Relaxed structures from a DFT study of the reaction O-BH2* + H2O → O-BH(OH)* + H2 (co-reactant's ligand exchange; following O-H* + BH3 → O-BH2* + H2; the grafted B is bonded to one O of the surface) on α-cristobalite SiO2(101) with 4.9 single silanols per nm²

They can include metastable forms, forms that only their symmetry keeps from distorting, and reference structures, such as a clean host or a free molecule. Many lattices were held, and may come from another functional. Learned potentials proposed many of the starting structures, and made any amorphous part.

A slab (1 B, 17 H, 65 O and 32 Si atoms), relaxed in r2SCAN+rVV10 with the first 40 atoms held:
115
Lattice="12.8567 0 0 -2.0524 12.6918 0 0 0 25" pbc="T T F"
H 7.08 2.814 6
H 3.353 5.987 6
H -0.375 9.16 6
H 8.755 12.333 6
H 1.73 0.184 6.474
H 10.859 3.357 6.474
H 7.132 6.53 6.474
H 3.405 9.703 6.474
O 5.86 1.102 7.332
O 2.133 4.275 7.332
O 11.262 7.448 7.332
O 7.535 10.621 7.332
Si 6.589 2.542 7.355
Si 2.862 5.715 7.355
Si -0.866 8.888 7.355
Si 8.264 12.061 7.355
Si 2.254 0.295 7.843
O 9.267 0.518 7.774
Si 11.383 3.467 7.843
O 5.539 3.691 7.774
Si 7.656 6.64 7.843
O 1.812 6.864 7.774
Si 3.929 9.813 7.843
O 10.941 10.037 7.774
O 0 2.816 7.898
O 9.129 5.989 7.898
O 5.402 9.162 7.898
O 1.675 12.335 7.898
Si 5.232 0.017 8.345
O 2.383 1.84 8.29
Si 1.505 3.19 8.345
O 11.512 5.013 8.29
Si 10.634 6.363 8.345
O 7.785 8.186 8.29
Si 6.907 9.536 8.345
O 4.058 11.358 8.29
O 7.806 2.577 8.414
O 4.078 5.75 8.414
O 0.351 8.923 8.414
O 9.481 12.096 8.414
Si 5.383 4.896 8.845
Si 10.771 11.237 8.844
Si 9.105 1.719 8.851
O 10.41 2.672 8.865
O 6.683 5.852 8.865
Si 1.651 8.068 8.86
O 2.956 9.02 8.865
O -0.773 12.184 8.871
O 5.243 0.623 9.847
O 10.684 7.015 9.817
O 6.943 10.187 9.817
O 1.54 3.779 9.851
O 8.899 1.145 10.345
O 5.217 4.321 10.345
O 10.482 10.641 10.314
O 1.468 7.526 10.375
O 9.319 5.252 11.186
O 5.499 8.497 11.201
Si 4.643 0.356 11.323
O 0.143 2.077 11.308
Si 0.914 3.499 11.311
Si 10.038 6.701 11.255
Si 6.29 9.91 11.261
O 1.805 11.629 11.304
O 8.961 7.845 11.615
O 5.273 11.104 11.628
O 3.625 1.56 11.701
O -0.108 4.7 11.659
Si 11.04 10.753 11.821
Si 9.437 1.308 11.864
Si 5.75 4.548 11.856
Si 1.952 7.69 11.917
O -0.336 10.11 11.861
O 10.901 0.647 12.013
O 7.216 3.925 12.088
O 3.439 7.093 12.113
O 5.842 6.109 12.249
O 9.588 2.865 12.279
Si 8.772 4.253 12.348
Si 1.133 10.583 12.343
O -1.654 12.297 12.285
O 5.818 0.376 12.429
Si 12.431 0.999 12.386
O 2.086 3.52 12.435
O 11.206 6.733 12.374
Si 4.984 7.475 12.354
O 2.025 9.238 12.393
O 7.463 9.889 12.373
Si 8.748 8.987 12.747
O 8.4 0.551 12.838
Si 3.461 2.752 12.782
O 4.713 3.766 12.817
Si -0.347 5.86 12.766
O 0.935 6.841 12.847
O 10.051 9.945 12.813
Si 5.099 12.217 12.798
O 8.984 4.978 13.795
O 5.182 8.177 13.811
O 1.041 11.344 13.774
O -0.244 1.63 13.869
H 9.883 4.93 14.154
O -0.73 5.181 14.197
H 6.088 8.195 14.155
O 8.383 8.281 14.167
O 4.961 11.525 14.25
O 3.342 2.152 14.304
H 8.698 7.378 14.298
H 4.791 10.577 14.282
H -0.289 4.357 14.432
H 0.265 1.091 14.5
B -0.032 11.55 14.608
H 4.14 2.253 14.832
H 2.444 0.756 14.877
H -0.802 10.668 14.852
O 1.801 0.073 15.164

A slab (1 B, 17 H, 65 O and 32 Si atoms), relaxed in r2SCAN+rVV10 with the first 40 atoms held:
115
Lattice="12.8567 0 0 -2.0524 12.6918 0 0 0 25" pbc="T T F"
H 7.08 2.814 6
H 3.353 5.987 6
H -0.375 9.16 6
H 8.755 12.333 6
H 1.73 0.184 6.474
H 10.859 3.357 6.474
H 7.132 6.53 6.474
H 3.405 9.703 6.474
O 5.86 1.102 7.332
O 2.133 4.275 7.332
O 11.262 7.448 7.332
O 7.535 10.621 7.332
Si 6.589 2.542 7.355
Si 2.862 5.715 7.355
Si -0.866 8.888 7.355
Si 8.264 12.061 7.355
Si 2.254 0.294 7.843
O 9.266 0.518 7.774
Si 11.383 3.467 7.843
O 5.539 3.691 7.774
Si 7.656 6.64 7.843
O 1.812 6.864 7.774
Si 3.929 9.813 7.843
O 10.942 10.037 7.774
O 0 2.816 7.898
O 9.129 5.989 7.898
O 5.402 9.162 7.898
O 1.675 12.335 7.898
Si 5.232 0.017 8.345
O 2.383 1.84 8.29
Si 1.505 3.19 8.345
O 11.512 5.013 8.29
Si 10.634 6.363 8.345
O 7.785 8.186 8.29
Si 6.907 9.536 8.345
O 4.058 11.358 8.29
O 7.806 2.577 8.414
O 4.078 5.75 8.414
O 0.351 8.923 8.414
O 9.48 12.096 8.414
Si 9.109 1.719 8.853
O 10.409 2.676 8.866
Si 5.38 4.894 8.852
O 6.681 5.851 8.865
Si 1.651 8.063 8.851
O 2.951 9.024 8.868
Si 10.777 11.238 8.851
O -0.772 12.189 8.869
O 5.219 0.636 9.84
O 1.533 3.834 9.822
O 10.672 7.017 9.817
O 6.921 10.193 9.819
O 1.465 7.453 10.335
O 10.547 10.663 10.342
O 8.937 1.142 10.353
O 5.207 4.324 10.355
O 9.234 5.331 11.214
O 5.471 8.526 11.22
Si 4.6 0.433 11.317
O 0.146 2.131 11.255
Si 0.882 3.574 11.271
Si 10.005 6.754 11.257
Si 6.267 9.935 11.267
O 1.744 11.719 11.367
O -0.168 4.757 11.606
O 8.975 7.948 11.596
O 5.251 11.134 11.645
O 3.605 1.65 11.687
Si 9.443 1.358 11.88
Si 5.708 4.554 11.88
Si 1.953 7.658 11.866
Si 11.064 10.832 11.866
O -0.326 10.177 12.019
O 10.913 0.742 12.12
O 7.173 3.928 12.126
O 3.432 7.06 12.108
O 5.838 6.123 12.243
O 2.066 9.228 12.217
O 9.556 2.923 12.254
O -1.633 12.388 12.275
O 5.804 0.468 12.398
Si 12.464 1.091 12.386
O 2.047 3.644 12.388
Si 8.722 4.3 12.364
O 11.168 6.776 12.382
Si 4.968 7.478 12.358
O 7.437 9.943 12.382
Si 1.198 10.572 12.373
Si -0.379 5.897 12.742
Si 8.747 9.067 12.747
O 8.396 0.58 12.836
Si 3.376 2.817 12.798
O 4.657 3.801 12.848
O 0.909 6.873 12.822
O 10.028 10.053 12.836
Si 5.065 12.29 12.765
O 8.953 4.996 13.82
O 5.164 8.178 13.818
O -0.176 1.762 13.853
O 1.391 11.069 13.889
H 0.721 1.721 14.215
H 9.858 4.947 14.163
O -0.749 5.203 14.168
H 6.065 8.15 14.174
O 8.382 8.348 14.161
O 4.775 11.639 14.233
O 3.016 2.215 14.257
H 8.752 7.472 14.325
H 4.875 10.684 14.325
H -0.303 4.38 14.399
H 3.658 1.677 14.749
B 1.216 11.984 14.875
H 3.135 12.358 15.002
H 0.133 12.22 15.321
O 2.283 12.662 15.376

A slab (1 B, 17 H, 65 O and 32 Si atoms), relaxed in r2SCAN+rVV10 with the first 40 atoms held:
115
Lattice="12.8567 0 0 -2.0524 12.6918 0 0 0 25" pbc="T T F"
H 7.08 2.814 6
H 3.353 5.987 6
H -0.375 9.16 6
H 8.755 12.333 6
H 1.73 0.184 6.474
H 10.859 3.357 6.474
H 7.132 6.53 6.474
H 3.405 9.703 6.474
O 5.86 1.102 7.332
O 2.133 4.275 7.332
O 11.262 7.448 7.332
O 7.535 10.621 7.332
Si 6.589 2.542 7.355
Si 2.862 5.715 7.355
Si -0.866 8.888 7.355
Si 8.264 12.061 7.355
Si 2.254 0.295 7.843
O 9.267 0.518 7.774
Si 11.383 3.467 7.843
O 5.539 3.691 7.774
Si 7.656 6.64 7.843
O 1.812 6.864 7.774
Si 3.929 9.813 7.843
O 10.941 10.037 7.774
O 0 2.816 7.898
O 9.129 5.989 7.898
O 5.402 9.162 7.898
O 1.675 12.335 7.898
Si 5.232 0.017 8.345
O 2.383 1.84 8.29
Si 1.505 3.19 8.345
O 11.512 5.013 8.29
Si 10.634 6.363 8.345
O 7.785 8.186 8.29
Si 6.907 9.536 8.345
O 4.058 11.358 8.29
O 7.806 2.577 8.414
O 4.078 5.75 8.414
O 0.351 8.923 8.414
O 9.481 12.096 8.414
Si 10.777 11.238 8.849
Si 9.109 1.722 8.85
O 10.409 2.678 8.864
Si 5.378 4.891 8.853
O 6.68 5.849 8.865
Si 1.649 8.064 8.853
O 2.953 9.019 8.868
O -0.771 12.188 8.868
O 5.25 0.652 9.83
O 1.544 3.83 9.823
O 10.678 7.013 9.818
O 6.899 10.156 9.839
O 5.193 4.296 10.344
O 10.54 10.668 10.341
O 8.94 1.15 10.35
O 1.436 7.492 10.35
O 0.139 2.108 11.217
O 9.209 5.33 11.19
O 1.803 11.635 11.234
Si 4.608 0.383 11.283
Si 0.887 3.545 11.263
Si 10.001 6.742 11.25
O 5.487 8.51 11.326
Si 6.28 9.922 11.313
O -0.162 4.724 11.605
O 8.981 7.941 11.594
O 3.563 1.559 11.65
O 5.289 11.138 11.695
Si 9.436 1.375 11.877
Si 5.682 4.501 11.875
Si 1.93 7.648 11.885
Si 11.062 10.834 11.862
O -0.317 10.196 11.994
O 10.903 0.75 12.126
O 7.162 3.897 12.11
O 3.402 7.027 12.075
O 9.567 2.943 12.248
Si 8.703 4.302 12.344
O 5.789 6.064 12.252
O 2.04 9.207 12.314
Si 1.21 10.584 12.312
O -1.648 12.387 12.286
O 5.774 0.428 12.401
Si 12.456 1.093 12.369
O 2.044 3.576 12.393
O 11.158 6.734 12.381
Si 4.931 7.427 12.404
O 7.472 9.934 12.406
Si -0.389 5.857 12.743
O 8.376 0.626 12.831
Si 3.363 2.716 12.773
O 4.65 3.694 12.826
O 0.889 6.844 12.831
Si 8.774 9.047 12.762
O 10.055 10.036 12.841
Si 5.066 12.301 12.798
O 1.353 11.343 13.742
O -0.164 1.802 13.821
O 8.919 5.018 13.797
O 5.019 8.008 13.911
H 0.75 1.779 14.147
H 9.825 4.98 14.139
O 3 2.071 14.22
O -0.749 5.137 14.161
H 8.68 7.369 14.235
H 5.878 8.296 14.241
O 8.476 8.311 14.178
H -0.412 4.242 14.292
O 4.854 11.636 14.26
H 3.546 1.367 14.599
H 4.237 12.096 14.838
B 1.683 11.245 15.039
O 2.162 12.408 15.605
H 1.567 10.249 15.687
H 2.298 12.333 16.555
